First-principles data

Compound; System; Method; N(E) within ~0.2 eV of EF [states/eV per atom]
alpha-zirconium monosilicide; (001) surface, 10.6 Å thin film; LDA (VWN); 0.715